Simulation summary

compound; system; theory; remark; result
gaseous ZnEt(NiPr2); name: (diisopropylamido)(ethyl)zinc; binary-encounter-Bethe (BEB) theory on G0W0 levels//ωB97X-D3(BJ); not checked against measurements; "Maxwellian electron-impact ionization rate coefficient at Te = 2 eV 9.2e-16 m³/s; Maxwellian electron-impact ionization rate coefficient at Te = 3 eV 6.4e-15 m³/s; Maxwellian electron-impact ionization rate coefficient at Te = 5 eV 3.9e-14 m³/s; Maxwellian electron-impact ionization rate coefficient at Te = 10 eV 2e-13 m³/s"
gaseous WOS2; name: oxodisulfidotungsten; binary-encounter-Bethe (BEB) theory on G0W0 levels//ωB97X-D3(BJ); not checked against measurements; "Maxwellian electron-impact ionization rate coefficient at Te = 2 eV 5.6e-16 m³/s; Maxwellian electron-impact ionization rate coefficient at Te = 3 eV 4.3e-15 m³/s; Maxwellian electron-impact ionization rate coefficient at Te = 5 eV 2.5e-14 m³/s; Maxwellian electron-impact ionization rate coefficient at Te = 10 eV 1.2e-13 m³/s"
gaseous NbCl5(NHMe2); name: pentachloro(dimethylamine)niobium; binary-encounter-Bethe (BEB) theory on Hartree-Fock orbitals with an ωB97M-V threshold; not checked against measurements; "Maxwellian electron-impact ionization rate coefficient at Te = 2 eV 3.4e-16 m³/s; Maxwellian electron-impact ionization rate coefficient at Te = 3 eV 3.6e-15 m³/s; Maxwellian electron-impact ionization rate coefficient at Te = 5 eV 2.9e-14 m³/s; Maxwellian electron-impact ionization rate coefficient at Te = 10 eV 1.7e-13 m³/s"
gaseous ReO(NMe2); name: (dimethylamido)oxorhenium; binary-encounter-Bethe (BEB) theory on G0W0 levels//ωB97X-D3(BJ); not checked against measurements; "Maxwellian electron-impact ionization rate coefficient at Te = 2 eV 1e-15 m³/s; Maxwellian electron-impact ionization rate coefficient at Te = 3 eV 5.8e-15 m³/s; Maxwellian electron-impact ionization rate coefficient at Te = 5 eV 2.9e-14 m³/s; Maxwellian electron-impact ionization rate coefficient at Te = 10 eV 1.2e-13 m³/s"
gaseous Al(iBu)Cl2; name: dichloro(isobutyl)aluminium; binary-encounter-Bethe (BEB) theory on G0W0 levels//ωB97X-D3(BJ); not checked against measurements; "Maxwellian electron-impact ionization rate coefficient at Te = 2 eV 3.5e-16 m³/s; Maxwellian electron-impact ionization rate coefficient at Te = 3 eV 3.5e-15 m³/s; Maxwellian electron-impact ionization rate coefficient at Te = 5 eV 2.6e-14 m³/s; Maxwellian electron-impact ionization rate coefficient at Te = 10 eV 1.4e-13 m³/s"
gaseous V(NtBu)I3; name: (tert-butylimido)triiodovanadium; binary-encounter-Bethe (BEB) theory on Hartree-Fock orbitals with an ωB97M-V threshold; "not checked against measurements; its ionization threshold is unsure"; "Maxwellian electron-impact ionization rate coefficient at Te = 2 eV 1.2e-15 m³/s; Maxwellian electron-impact ionization rate coefficient at Te = 3 eV 8.7e-15 m³/s; Maxwellian electron-impact ionization rate coefficient at Te = 5 eV 5e-14 m³/s; Maxwellian electron-impact ionization rate coefficient at Te = 10 eV 2.3e-13 m³/s"
gaseous [AlMe2(OiPr)]2; name: isopropoxodimethylaluminium dimer; binary-encounter-Bethe (BEB) theory on G0W0 levels//ωB97X-D3(BJ); not checked against measurements; "Maxwellian electron-impact ionization rate coefficient at Te = 2 eV 8e-16 m³/s; Maxwellian electron-impact ionization rate coefficient at Te = 3 eV 7.1e-15 m³/s; Maxwellian electron-impact ionization rate coefficient at Te = 5 eV 4.9e-14 m³/s; Maxwellian electron-impact ionization rate coefficient at Te = 10 eV 2.7e-13 m³/s"
gaseous Co(MeCp)2; name: bis(methylcyclopentadienyl)cobalt; binary-encounter-Bethe (BEB) theory on G0W0 levels//ωB97X-D3(BJ); not checked against measurements; "Maxwellian electron-impact ionization rate coefficient at Te = 2 eV 1.9e-15 m³/s; Maxwellian electron-impact ionization rate coefficient at Te = 3 eV 1.1e-14 m³/s; Maxwellian electron-impact ionization rate coefficient at Te = 5 eV 5.5e-14 m³/s; Maxwellian electron-impact ionization rate coefficient at Te = 10 eV 2.5e-13 m³/s"
gaseous W(NH2)3; name: triamidotungsten; binary-encounter-Bethe (BEB) theory on Hartree-Fock orbitals with an ωB97M-V threshold; not checked against measurements; "Maxwellian electron-impact ionization rate coefficient at Te = 2 eV 9.1e-16 m³/s; Maxwellian electron-impact ionization rate coefficient at Te = 3 eV 5.2e-15 m³/s"
gaseous RuOF3; name: trifluorooxoruthenium; binary-encounter-Bethe (BEB) theory on G0W0 levels//ωB97X-D3(BJ); not checked against measurements; "Maxwellian electron-impact ionization rate coefficient at Te = 2 eV 5.3e-17 m³/s; Maxwellian electron-impact ionization rate coefficient at Te = 3 eV 6.7e-16 m³/s; Maxwellian electron-impact ionization rate coefficient at Te = 5 eV 6.4e-15 m³/s; Maxwellian electron-impact ionization rate coefficient at Te = 10 eV 4.5e-14 m³/s"
gaseous Mn(CF3)(CO)5; name: pentacarbonyl(trifluoromethyl)manganese; binary-encounter-Bethe (BEB) theory on G0W0 levels//ωB97X-D3(BJ); not checked against measurements; "Maxwellian electron-impact ionization rate coefficient at Te = 2 eV 3e-16 m³/s; Maxwellian electron-impact ionization rate coefficient at Te = 3 eV 2.5e-15 m³/s; Maxwellian electron-impact ionization rate coefficient at Te = 5 eV 1.8e-14 m³/s; Maxwellian electron-impact ionization rate coefficient at Te = 10 eV 1.2e-13 m³/s"
gaseous AuCl(C2H4); name: chloro(ethylene)gold; binary-encounter-Bethe (BEB) theory on G0W0 levels//ωB97X-D3(BJ); not checked against measurements; "Maxwellian electron-impact ionization rate coefficient at Te = 2 eV 4.6e-16 m³/s; Maxwellian electron-impact ionization rate coefficient at Te = 3 eV 3.7e-15 m³/s; Maxwellian electron-impact ionization rate coefficient at Te = 5 eV 2.3e-14 m³/s; Maxwellian electron-impact ionization rate coefficient at Te = 10 eV 1.1e-13 m³/s"
gaseous TiF4(NCMe); name: (acetonitrile)tetrafluorotitanium; binary-encounter-Bethe (BEB) theory on G0W0 levels//ωB97X-D3(BJ); not checked against measurements; "Maxwellian electron-impact ionization rate coefficient at Te = 2 eV 5.6e-17 m³/s; Maxwellian electron-impact ionization rate coefficient at Te = 3 eV 8.7e-16 m³/s; Maxwellian electron-impact ionization rate coefficient at Te = 5 eV 9.1e-15 m³/s; Maxwellian electron-impact ionization rate coefficient at Te = 10 eV 6.6e-14 m³/s"
gaseous Ir(EtCp)(C2H4)2; name: (ethylcyclopentadienyl)bis(ethylene)iridium; binary-encounter-Bethe (BEB) theory on G0W0 levels//ωB97X-D3(BJ); not checked against measurements; "Maxwellian electron-impact ionization rate coefficient at Te = 2 eV 2.1e-15 m³/s; Maxwellian electron-impact ionization rate coefficient at Te = 3 eV 1.3e-14 m³/s; Maxwellian electron-impact ionization rate coefficient at Te = 5 eV 6.7e-14 m³/s; Maxwellian electron-impact ionization rate coefficient at Te = 10 eV 3e-13 m³/s"
gaseous SiH2(iPr); name: dihydrido(isopropyl)silicon; binary-encounter-Bethe (BEB) theory on G0W0 levels//ωB97X-D3(BJ); not checked against measurements; "Maxwellian electron-impact ionization rate coefficient at Te = 2 eV 4.7e-16 m³/s; Maxwellian electron-impact ionization rate coefficient at Te = 3 eV 3.3e-15 m³/s; Maxwellian electron-impact ionization rate coefficient at Te = 5 eV 2e-14 m³/s; Maxwellian electron-impact ionization rate coefficient at Te = 10 eV 1e-13 m³/s"
gaseous Pd(OAc); name: (acetato)palladium; binary-encounter-Bethe (BEB) theory on G0W0 levels//ωB97X-D3(BJ); not checked against measurements; "Maxwellian electron-impact ionization rate coefficient at Te = 2 eV 4.5e-16 m³/s; Maxwellian electron-impact ionization rate coefficient at Te = 3 eV 3.4e-15 m³/s; Maxwellian electron-impact ionization rate coefficient at Te = 5 eV 2.1e-14 m³/s; Maxwellian electron-impact ionization rate coefficient at Te = 10 eV 1e-13 m³/s"
gaseous InMe(SH); name: methyl(sulfanyl)indium; binary-encounter-Bethe (BEB) theory on G0W0 levels//ωB97X-D3(BJ); not checked against measurements; "Maxwellian electron-impact ionization rate coefficient at Te = 2 eV 7.9e-16 m³/s; Maxwellian electron-impact ionization rate coefficient at Te = 3 eV 4.8e-15 m³/s; Maxwellian electron-impact ionization rate coefficient at Te = 5 eV 2.4e-14 m³/s; Maxwellian electron-impact ionization rate coefficient at Te = 10 eV 1e-13 m³/s"
gaseous AsO2Br; name: bromodioxoarsenic; binary-encounter-Bethe (BEB) theory on G0W0 levels//ωB97X-D3(BJ); not checked against measurements; "Maxwellian electron-impact ionization rate coefficient at Te = 2 eV 1.3e-16 m³/s; Maxwellian electron-impact ionization rate coefficient at Te = 3 eV 1.4e-15 m³/s; Maxwellian electron-impact ionization rate coefficient at Te = 5 eV 1.1e-14 m³/s; Maxwellian electron-impact ionization rate coefficient at Te = 10 eV 6.2e-14 m³/s"
gaseous Ti(NEtMe)3; name: tris(ethylmethylamido)titanium; binary-encounter-Bethe (BEB) theory on Hartree-Fock orbitals with an ωB97M-V threshold; not checked against measurements; Maxwellian electron-impact ionization rate coefficient at Te = 2 eV 1.3e-15 m³/s
gaseous TiMe3; name: trimethyltitanium; binary-encounter-Bethe (BEB) theory on G0W0 levels//ωB97X-D3(BJ); not checked against measurements; "Maxwellian electron-impact ionization rate coefficient at Te = 2 eV 6e-16 m³/s; Maxwellian electron-impact ionization rate coefficient at Te = 3 eV 4.2e-15 m³/s; Maxwellian electron-impact ionization rate coefficient at Te = 5 eV 2.4e-14 m³/s; Maxwellian electron-impact ionization rate coefficient at Te = 10 eV 1.1e-13 m³/s"
gaseous (CH2SiH3)2; name: 1,4-disilabutane; binary-encounter-Bethe (BEB) theory on G0W0 levels//ωB97X-D3(BJ); not checked against measurements; "Maxwellian electron-impact ionization rate coefficient at Te = 2 eV 2.8e-16 m³/s; Maxwellian electron-impact ionization rate coefficient at Te = 3 eV 2.7e-15 m³/s; Maxwellian electron-impact ionization rate coefficient at Te = 5 eV 2e-14 m³/s; Maxwellian electron-impact ionization rate coefficient at Te = 10 eV 1.1e-13 m³/s"
gaseous Hf(NH2)3; name: triamidohafnium; binary-encounter-Bethe (BEB) theory on G0W0 levels//ωB97X-D3(BJ); not checked against measurements; "Maxwellian electron-impact ionization rate coefficient at Te = 2 eV 1.9e-15 m³/s; Maxwellian electron-impact ionization rate coefficient at Te = 3 eV 8.2e-15 m³/s; Maxwellian electron-impact ionization rate coefficient at Te = 5 eV 3.4e-14 m³/s; Maxwellian electron-impact ionization rate coefficient at Te = 10 eV 1.3e-13 m³/s"
gaseous AlMe(OH2); name: aqua(methyl)aluminium; binary-encounter-Bethe (BEB) theory on G0W0 levels//ωB97X-D3(BJ); not checked against measurements; "Maxwellian electron-impact ionization rate coefficient at Te = 2 eV 1.6e-15 m³/s; Maxwellian electron-impact ionization rate coefficient at Te = 3 eV 7.1e-15 m³/s; Maxwellian electron-impact ionization rate coefficient at Te = 5 eV 2.8e-14 m³/s; Maxwellian electron-impact ionization rate coefficient at Te = 10 eV 1e-13 m³/s"
gaseous 2-C4F6; name: hexafluoro-2-butyne; binary-encounter-Bethe (BEB) theory on G0W0 levels//ωB97X-D3(BJ); not checked against measurements; "Maxwellian electron-impact ionization rate coefficient at Te = 2 eV 4.6e-17 m³/s; Maxwellian electron-impact ionization rate coefficient at Te = 3 eV 6.5e-16 m³/s; Maxwellian electron-impact ionization rate coefficient at Te = 5 eV 6.8e-15 m³/s; Maxwellian electron-impact ionization rate coefficient at Te = 10 eV 5.3e-14 m³/s"